## AuLiH₂ (R-3m, no. 166), uniaxially strained by -1.5% along [0001]
WC results
elastic strain energy: 0.738 meV/atom
uniaxial stress (+ tensile, − compressive): -1.381 GPa

## RbNaMgO2 (C2/c), +3% biaxial strain in the (001) plane
r²SCAN+D3(BJ) results
elastic strain energy: 8.973 meV/atom
average in-plane stress (tensile positive): 2.960 GPa

## L10 CuAu, uniaxially strained by -1% along [110]
PET-OMat-S (machine-learned potential) results
elastic strain energy: 0.259 meV/atom
uniaxial stress (+ tensile, − compressive): -0.565 GPa

## Ge₄RuP₄ (P1, no. 1), (001) biaxial strain, ε_∥ = +3%, ε_⊥ = 0
vdW-DF3-opt2 results
elastic strain energy: 24.28 meV/atom
average in-plane stress (tensile positive): 6.689 GPa

## ZnMgO₂ (R3m, no. 160), (10-10) biaxial strain, ε_∥ = +3.6%, ε_⊥ = 0
MS-B86bl results
elastic strain energy: 27.51 meV/atom
average in-plane stress (tensile positive): 8.751 GPa

## Zn₄SnSe₅ (Imm2, no. 44), +1% isotropic strain within the (001) plane
PET-OMat-S (machine-learned potential) results
elastic strain energy: 0.782 meV/atom
average in-plane stress (tensile positive): 0.480 GPa

## HgCd₂Se₃ (Cc, no. 9), +1.5% isotropic strain within the (001) plane
MACE-MPA-0 (machine-learned potential) results
elastic strain energy: 2.948 meV/atom
average in-plane stress (tensile positive): 1.024 GPa

## Ga2SiSe (I-42d), +1% biaxial strain in the (100) plane
PBEsol+D3 results
elastic strain energy: 1.277 meV/atom
average in-plane stress (tensile positive): 0.867 GPa

## AlB₂P₂As (I-4m2, no. 119), +3% isotropic strain within the (100) plane
PBEsol results
elastic strain energy: 24.20 meV/atom
average in-plane stress (tensile positive): 8.287 GPa

## SnPb₂MgS₄ (P2/m, no. 10), uniaxially strained by +2.4% along [100]
SCAN+rVV10 results
elastic strain energy: 2.532 meV/atom
uniaxial stress (+ tensile, − compressive): 1.525 GPa

## Al₃GaP₃Sb (Cm, no. 8), uniaxially strained by -2% along [010]
GFN1-xTB (tight binding) results
elastic strain energy: 2.795 meV/atom
uniaxial stress (+ tensile, − compressive): -2.030 GPa

## calcium zinc oxysulfide (CaZnOS) (P6₃mc, no. 186), ε = +1.5% along [11-20], all other strain components zero
r²SCAN results
elastic strain energy: 1.649 meV/atom
uniaxial stress (+ tensile, − compressive): 2.006 GPa

## InScYN₃ (P3m1, no. 156), -0.75% isotropic strain within the (10-10) plane
PBEsol results
elastic strain energy: 1.788 meV/atom
average in-plane stress (tensile positive): -2.934 GPa

## In₂MgSeS₃ (P1, no. 1), uniaxially strained by +3.6% along [100]
PBEsol results
elastic strain energy: 2.187 meV/atom
uniaxial stress (+ tensile, − compressive): 0.802 GPa

## Fr3CsPt2H4 (Amm2), +3% biaxial strain in the (100) plane
r²SCAN-L results
elastic strain energy: 3.917 meV/atom
average in-plane stress (tensile positive): 0.844 GPa

## lithium hydroselenide (LiHSe) (Cc, no. 9), uniaxially strained by +1.6% along [001]
r²SCAN results
elastic strain energy: 0.375 meV/atom
uniaxial stress (+ tensile, − compressive): 0.414 GPa

## wurtzite gallium mononitride (P6₃mc, no. 186), sheared by +2.25% between the [1-100] and [11-20] axes
r²SCAN-L results
elastic strain energy: 1.313 meV/atom
stress in shear: 2.457 GPa

## InAlN2 (I-42d), -0.5% uniaxial strain along [001]
PBEsol results
elastic strain energy: 0.139 meV/atom
uniaxial stress (+ tensile, − compressive): -0.584 GPa

## MgGaAlSeS2Te (P1), +0.8% biaxial strain in the (001) plane
PBEsol results
elastic strain energy: 0.388 meV/atom
average in-plane stress (tensile positive): 0.309 GPa

## chalcopyrite AgTlSe2 (I-42d), -0.75% biaxial strain in the (100) plane
CAM-B3LYP results
elastic strain energy: 0.485 meV/atom
average in-plane stress (tensile positive): -0.344 GPa

## Cd₃MgSSe₃ (R3m, no. 160), -1% isotropic strain within the (0001) plane
r²SCAN results
elastic strain energy: 1.530 meV/atom
average in-plane stress (tensile positive): -0.906 GPa

## AlSr₂AsO₆ (Fm-3m, no. 225), ε = +2% along [111], all other strain components zero
r²SCAN+D3(BJ)-ATM results
elastic strain energy: 5.423 meV/atom
uniaxial stress (+ tensile, − compressive): 7.983 GPa

## Co₂TaB₂ (I4/mmm, no. 139), -0.75% isotropic strain within the (110) plane
SevenNet-l3i5 (machine-learned potential) results
elastic strain energy: 1.765 meV/atom
average in-plane stress (tensile positive): -3.916 GPa

## AlGe2Sb (I-42d), +1.6% biaxial strain in the (001) plane
PBEsol results
elastic strain energy: 3.770 meV/atom
average in-plane stress (tensile positive): 1.393 GPa

## MgCdZn2S4 (P-42m), -1% biaxial strain in the (001) plane
PET-OMAD-S (machine-learned potential) results
elastic strain energy: 0.919 meV/atom
average in-plane stress (tensile positive): -0.697 GPa

## Al₇P₂As₃Sb₂ (R3m, no. 160), -3% isotropic strain within the (10-10) plane
r²SCAN results
elastic strain energy: 20.82 meV/atom
average in-plane stress (tensile positive): -4.772 GPa

## wurtzite cadmium monosulfide (P6₃mc, no. 186), +3% isotropic strain within the (0001) plane
PBEsol results
elastic strain energy: 12.45 meV/atom
average in-plane stress (tensile positive): 2.710 GPa

## rock-salt CaO (Fm-3m), -3% uniaxial strain along [110]
PET-OMat-S+D3(BJ) (machine-learned potential) results
elastic strain energy: 7.288 meV/atom
uniaxial stress (+ tensile, − compressive): -5.751 GPa

## tetragonal yttrium orthoniobate, uniaxially strained by +1.5% along [001]
r²SCAN+D3(BJ) results
elastic strain energy: 1.650 meV/atom
uniaxial stress (+ tensile, − compressive): 2.845 GPa

## FePdOTe (P4/nmm, no. 129), ε = -1.5% along [110], all other strain components zero
MACE-MPA-0 (machine-learned potential) results
elastic strain energy: 2.836 meV/atom
uniaxial stress (+ tensile, − compressive): -3.514 GPa

## GaIn₃Ca₂Te₈ (Pm, no. 6), +2.4% isotropic strain within the (010) plane
r²SCAN results
elastic strain energy: 7.418 meV/atom
average in-plane stress (tensile positive): 1.376 GPa

## Zn₅S₄Te (P3m1, no. 156), uniaxially strained by -2% along [1-100]
r²SCAN results
elastic strain energy: 2.393 meV/atom
uniaxial stress (+ tensile, − compressive): -1.791 GPa